Calculated properties

According to vdW-DF-cx, the (001) facet of YGeBi in Cmcm, orthorhombic (10.4 Å thin film) has a work function of 3.88 eV.
According to DFT (LDA), the (100) surface of La3Ni7Cu2 in C2/m (4.1 Å film) has a work function of 3.65 eV.